Q: What does r²SCAN give for a free-standing 2.34 nm thick (010) film of nickel monosilicide (NiSi) (space group #62) (14 atomic layers thick, [100] transport at 300 K, states projected onto atom-centered spheres)?
A: The ballistic conductance projected onto layer 1 from the top (Ni + Si), normalized to the total is 9.6 %, the ballistic conductance projected onto layer 2 from the top (Ni + Si), normalized to the total is 6.9 %, the ballistic conductance projected onto layer 3 from the top (Ni + Si), normalized to the total is 6.5 %, the ballistic conductance projected onto layer 4 from the top (Ni + Si), normalized to the total is 6.6 %, the ballistic conductance projected onto layer 5 from the top (Ni + Si), normalized to the total is 6.6 % and the ballistic conductance projected onto layer 6 from the top (Ni + Si), normalized to the total is 6.7 %.

Task: estimate the transition-state theory with Eckart tunneling on PBE0-D3(BJ)//ωB97X-D3(BJ) result for the gas-phase ligand exchange Ru(Me-amd)2(CO)2 + AlH3 → RuH(Me-amd)(CO)2 + AlH2(Me-amd) (Me-amd: N,N'-dimethylacetamidinate) (remark: not checked against measurements; in ωB97M-V at 300 °C it's limited by collisions, so only an upper bound; one step's saddle wasn't found in DFT; overstated, as the saddle lies below the reactants).
Answer: decadic logarithm of the reaction rate constant in cm³ per molecule per second at 100 °C in the high-pressure limit -9.4, decadic logarithm of the reaction rate constant in cm³ per molecule per second at 200 °C in the high-pressure limit -9.3, decadic logarithm of the reaction rate constant in cm³ per molecule per second at 300 °C in the high-pressure limit -9.3 and decadic logarithm of the reaction rate constant in cm³ per molecule per second at 400 °C in the high-pressure limit -9.3

Task: estimate the rev-vdW-DF2 result for H2 on F-precovered Ir(111) (7.8 F/nm²) (surface cell area 1.03 nm²) (remark: an adsorbed state may be short-lived).
Answer: q_Bader(ads) 0.18 e, ΔΦ (after minus before adsorption) -0.14 eV and harmonic ν_max of the adsorbate 2457 cm^-1

Task: estimate the ωB97M-V//ωB97X-D3(BJ) result for the gas-phase release of a singly charged fluorine cation from TaHF⁺ to form TaH (remark: not checked against measurements; includes a large, rough spin-orbit shift; a ground state's spin is unsure).
Answer: ΔE of dissociation at 0 K 16.18 eV